Simulation summary

Formula & Symmetry & System & Theory & Remark & Result \\
\hline
the gas-phase dissociative ionization e⁻ + Ru(EtCp)Me(CO) → Ru(EtCp)Me⁺ + CO + 2 e⁻ & - & - & B2GP-PLYP-D3(BJ)//ωB97X-D3(BJ) & not checked against measurements & reaction threshold energy from thermochemistry at 0 K 8.92 eV \\
Ni$_2$Si & #62 & nickel interstitial & r2SCAN + transition-state theory with r2SCAN vibrations & this method missed its lab check on diffusion in compounds & log10 of the defect diffusion coefficient along the a axis in cm²/s at 300 °C -5.3 \\